DFT results

According to r2SCAN, a neutral V vacancy in TiVN2 in P4/mmm (V-rich) has a formation energy without structural relaxation of 2.77 eV and a ΔM_net of 1.5 Bohr magnetons. At the HSE06 level, the (2 0 -1) facet of Cu2TiS3 (copper titanium sulfide) in #12 (outermost layer S, subsurface S and Ti, from the bulk band edges) shows a CBM depth below vacuum of 4.8 eV. At the r2SCAN level, the (1 0 1) facet of Ti4VRh3 intermetallic in #139 (outermost layer Ti, subsurface Rh and Ti and, on the other side, outermost layer Rh, subsurface Ti and V) shows a surface energy averaged over both terminations of 2.48 J/m² and an average isotropic surface stress (positive = tensile) of 1.7 N/m. According to r2SCAN, the (001) surface of Bi2TeO6 in Cmce (ending in half a plane of Bi2Te over O, from the bulk band edges) has a VBM depth below vacuum of 5.5 eV. At the r2SCAN level, a Ti–O defect pair (Ti_Zr–O_i) in m-O2Zr shows a binding energy of the complex ((Ti_Zr–O_i) (q = +2) formed from Ti_Zr (q = 0) + O_i (q = +2), > 0 is attractive) of 0.40 eV, a binding energy of the complex ((Ti_Zr–O_i) (q = +1) formed from Ti_Zr (q = 0) + O_i (q = +1), > 0 is attractive) of 0.35 eV, a binding energy of the complex ((Ti_Zr–O_i) (q = 0) formed from Ti_Zr (q = 0) + O_i (q = 0), > 0 is attractive) of 0.03 eV and a binding energy of the complex ((Ti_Zr–O_i) (q = -2) formed from Ti_Zr (q = 0) + O_i (q = -2), > 0 is attractive) of 0.26 eV. According to r2SCAN, the (21-30) facet of ordered Mg0.125Zn0.875O in #156 (outermost layer Zn2O2, subsurface Zn2O2 and Zn2O2 and, on the other side, outermost layer MgZnO2, subsurface Zn2O2) has a surface energy averaged over both terminations of 1.21 J/m² and an average isotropic surface stress (positive = tensile) of -0.8 N/m. According to r2SCAN+U, Ba8V7O22 (barium vanadium oxide) in #12 has a shortest V–O distance of 1.70 Å and a shortest Ba–O distance of 2.62 Å. At the r2SCAN level, a neutral Ti vacancy in BaTiO3 in Amm2 (Ti-rich) shows a formation energy without structural relaxation of 17.04 eV and a ΔM_net of 2 Bohr magnetons. According to r2SCAN+rVV10, the (10-11) facet of Ba3OS2 in #164 (outermost layer half a plane of O, subsurface Ba) has an energy of filled surface states above the top of the valence band of 0.30 eV and an azimuthally averaged tensile surface stress of -0.7 N/m. According to r2SCAN+rVV10, SnTaSe4 (tin tantalum selenide) in #15 has an exfoliation energy of 18.3 meV/Å^2, an E_exfol/atom of 62 meV atom⁻¹, a monolayer DOS at EF of 0.19 per eV per atom, a single-layer work function Φ of 5.56 eV and a vertical distance between the top and bottom atoms of a layer of 6.06 Å. According to r2SCAN, the (111) surface of Pt3In7 in Im-3m (ending in In over Pt3In3) has a perpendicular relaxation of the outermost indium atoms away from the slab's central plane of -0.35 Å. At the r2SCAN level, the (1 0 0) facet of DyAgSe2 (dysprosium silver selenide) in #109 (outermost layer DyAgSe2, subsurface DyAgSe2) shows an E_surf of 0.4 J/m². At the r2SCAN+rVV10 level, the (1 0 0) facet of Ag3TiSe4 (silver titanium selenide) in #215 (outermost layer half a plane of Ag, subsurface 2 Se) shows a perpendicular relaxation of the outermost silver atoms away from the slab's central plane of -0.36 Å. According to r2SCAN+rVV10, a configurationally random alloy of Mn0.25Sn0.75S in #62 (remark: The cell didn't keep the structure that is given, since its atoms moved up to 1.4 Å from their sites, so its values are those of a distorted form) has an average sphere-integrated spin moment magnitude per Mn atom of 4.20 Bohr magnetons. According to r2SCAN with HSE06 band edges, As vacancy in chalcopyrite GaAlAs2 in I-42d (remark: further charges may be stable) has a zero-phonon transition energy for electron capture by the q = +1 defect of 1.04 eV, a Franck–Condon shift for electron capture at charge +1 of 0.45 eV, a mean phonon energy ħω for electron capture at q = +1 of 16 meV, a Huang–Rhys factor S (lower bound, electron capture, q = +1) of 27.7, a classical CC-diagram barrier to nonradiative electron trapping by a defect of charge +1 of 0.20 eV and a PL peak position for radiative electron capture by the +1 charge state of 0.59 eV. According to r2SCAN, the (10-11) surface of Ba3Lu4O9 in R32 (ending in 2 O over Ba, from the bulk band edges) has a VBM depth below vacuum of 4.7 eV. At the r2SCAN+U level, a neutral O vacancy in Y2VO5 in C2/c (site 8f at 0.19 0.16 0.67, O-rich) shows a ΔEf of 5.2 eV. At the HSE06 level, a S–S defect pair (S_N–S_N) in AlN (aluminum nitride) shows a binding energy of the complex (Fermi level at the valence band maximum, > 0 is attractive) of -0.59 eV, a binding energy of the complex (Fermi level in the middle of the gap, > 0 is attractive) of -0.59 eV, a binding energy of the complex (Fermi level at the conduction band minimum, > 0 is attractive) of 0.16 eV and a binding energy of the complex (neutral pair from neutral constituents, > 0 is attractive) of 0.14 eV. At the RPA+ on HSE06's orbitals level, interstitial Zn (Zn_i) diffusion in orthorhombic F3Y (charge state +2) (remark: this method missed its lab check) shows a migration energy along the [0 1 0] direction of 1.52 eV. At the r2SCAN level, the (0 0 1) facet of Zr3IrS (zirconium iridium sulfide) in #63 (outermost layer S, subsurface Zr) shows an E_vac − EF of 4.4 eV. According to r2SCAN with HSE06 band edges, interstitial Ag in delafossite AgRhO2 in R-3m (in the growth that favours it most) has an E_f(q = +1, EF = E_VBM) of 1.88 eV and an E_f(q = 0, EF = E_VBM) of 3.93 eV. According to r2SCAN, a neutral Zr vacancy in Zr5MnSb3 in P-62m (site 3g at 0.71 0 0.5, Zr-rich) has a formation energy without structural relaxation of 1.99 eV and a ΔM_net of 0.0 Bohr magnetons. According to DD-RSH-CAM, Li replacing Sr in orthorhombic perovskite HfO3Sr in #62 has an E(+/0) - E_VBM of 1.48 eV, an E_CBM - E(+/0) of 5.73 eV, an E(0/−) - E_VBM of 1.90 eV and an E_CBM - E(0/−) of 5.31 eV. According to r2SCAN, a self-trapped hole (STH) in pyrite-type As2Pt (remark: no self-trapped carrier was found) has an E_trap of 0.00 eV. According to r2SCAN, a P–O defect pair (P_Si–O_i) in β-N4Si3 has an E(+/0) - E_VBM of 0.43 eV and an E(0/−) - E_VBM of 1.09 eV. At the r2SCAN level, the (1 0 0) facet of BF4Rb in #62 (outermost layer F (out of 3 F), subsurface B, 2 F (out of 3 F) and F) shows an E_surf of 0.2 J/m². At the HSE06 level, the (10-1) surface of MgCdTe2 in Pm (ending in half a plane of Cd over 2 Te, from the bulk band edges) shows a CBM depth below vacuum of 3.8 eV. According to DD-RSH-CAM, N on Ge's site in γ-Ge3N4 in Fd-3m (site 8a at 0.12 0.12 0.12) (remark: further charges may be stable) has an E(+/−) - E_VBM of 2.20 eV, an E_CBM - E(+/−) of 1.63 eV, an E(−/2−) - E_VBM of 3.74 eV and an E_CBM - E(−/2−) of 0.09 eV. According to r2SCAN, Ba and Ta on each other's sites in Ba5Ta2O10 in Cmc21 (charge: 0) (remark: Another defect let the crystal relax to a form that is 3 meV per atom lower, so the crystal is unstable at 0 K) has an energy cost of swapping two nearby atoms of 1.28 eV. According to r2SCAN, the (100) surface of pyrite-type GeN2 in Pa-3 (ending in N over Ge, from the bulk band edges) has a VBM depth below vacuum of 5.6 eV. According to r2SCAN, a configurationally random alloy of ZrPd0.25Ir0.75Ge in #62 has an E_f of -1.0 eV/atom. According to r2SCAN+U+rVV10, CaMnCl6 (calcium manganese chloride) in #5 has a magnetic moment at the Mn site of 3.16 Bohr magnetons.